When AgBa2CoS4 (P21/m, #11) is calculated with r2SCAN+rVV10, the volume is 24.2 Å³/atom. We ran DFT (r2SCAN) on Co2GeMg (Fm-3m, #225) and found that its volume is 12.2 Å³/atom.